{"formula": "tetragonal Pd₄Ca₃Sr", "sg": "P4/mmm, tetragonal", "xc": "r2SCAN", "elastic constant (C11) [GPa]": 86.8, "elastic constant (C12) [GPa]": 37.6, "elastic constant (C13) [GPa]": 46.1, "elastic constant (C33) [GPa]": 80.1, "elastic constant (C44) [GPa]": 22.9, "elastic constant (C66) [GPa]": 19.4}